At the TASK level, V_O with added H near the a-Al<sub>2</sub>O<sub>3</sub>/a-SiO<sub>2</sub> interface (1.2 Å from interface 1 on the amorphous Al<sub>2</sub>O<sub>3</sub> side) (remark: one site in one model; a metastable level in HSE06; the passivant doesn't stay bonded at the defect; includes a wider rearrangement of the stack; its depth differs with its charge; the same calculation in HSE06 missed its lab check) shows a defect level (+3/+2) above E<sub>V</sub> of a-Al<sub>2</sub>O<sub>3</sub> of 4.42 eV.